Computed values

AM05 run on TiMo2Ru (I4/mmm) finished: theoretical E_gap = 0.00 eV
vdW-DF3-opt1 run on CdHfF6 (Fm-3m) finished: theoretical E_gap = 5.72 eV
GGA-PBEsol run on MnZn4 (Im-3m) (remark: not the ground state) finished: electronic density of states near the Fermi level (within about 0.4 eV) = 0.712 states/eV per atom, ω_max(Γ) of the simulation cell = 314.4 1/cm, largest on-site spin moment = 2.766 μ_B
WC run on CaZnGa3 (I-4m2) finished: E_f = -0.40 eV/atom
evGW0@PBEsol run on CaTl2I4 (C2/m), -3.6% axial strain along [010] at fixed cross-section finished: theoretical E_gap = 3.57 eV
vdW-DF-cx run on Cu finished: electronic density of states near the Fermi level (within about 0.2 eV) = 0.287 states/eV per atom, mean Fermi velocity ⟨vF⟩ = 11.34 10⁵ m/s
rev-vdW-DF2 run on Lu2InBiO6 (R3) finished: theoretical smallest valence-to-conduction band gap at the same k-point = 2.619 eV
GGA-PBEsol run on YSc2AlN4 (Pmmm) finished: E_f = -1.70 eV/atom
BEEF-vdW run on MgZr2Ir3 (P4/mmm) finished: E_f = -0.78 eV/atom
rev-vdW-DF2 run on ScZrRuCu (Imm2) finished: electronic density of states near the Fermi level (within about 0.4 eV) = 0.688 states/eV per atom
GGA-PBEsol run on CuAl2-type Ta2Ni (I4/mcm), +3% biaxial strain in the (001) plane, other dimensions held finished: electronic density of states near the Fermi level (within about 0.2 eV) = 0.990 states/eV per atom, strain energy Es = 43.83 meV/atom, average in-plane stress (σxx + σyy)/2 (tensile > 0) = 14.36 GPa
PBEsol+DMFT run on BaVNiAs2 (I-4m2), in the BaVNiP2 lattice finished: largest screened d-shell local moment in the paramagnetic phase = 0.914 μ_B, largest instantaneous d-shell magnetic moment = 2.074 μ_B, mass enhancement factor = 1.853
SevenNet-0 (machine-learned potential) run on Cu4Ag4Ge (I4/mmm) finished: elastic-constant Debye temperature TD = 198.1 K
PET-OMat-S (machine-learned potential) run on Cu3Au-type Pt3In, +1.2% strain applied along the [001] axis (remark: without LO-TO splitting) finished: ω_max(Γ) = 175 1/cm
WC run on ordered Sr0.75Ca0.25Br2 (I4/mmm), +3% strain applied along the [001] axis finished: theoretical smallest valence-to-conduction band gap at the same k-point = 4.287 eV
MACE-MPA-0 (machine-learned potential) run on LaAgZnIn (F-43m) finished: E_f = -0.39 eV/atom